Simulation summary

Ni1 O6 Ti1 W1 (space group P312, #149) by r2SCAN+U → atomic volume 10.8 Å³/atom
ZnBeS2 (space group P3m1) by vdW-DF3-opt2 → ferroelectric double-well depth 265.0 meV/atom, energy barrier for polarization reversal 265.0 meV/atom
As1 Ta1 W3 (space group P4/nmm, #129), without spin polarization by DFT (r2SCAN) → calculated VBM–CBM gap 0.00 eV
B2 Gd1 Ni3 (space group P6/mmm, #191) by DFT (r2SCAN) → atomic volume 11.1 Å³/atom